PBE gives LaLuO₃ (lanthanum lutetium oxide) [P3m1, no. 156] (-1.6% uniaxial strain along [0001]) (remark: doubtful) an average nearest-neighbor distance ⟨dNN⟩ of 2.275 Å and a minimum first-shell distance around O of 2.129 Å.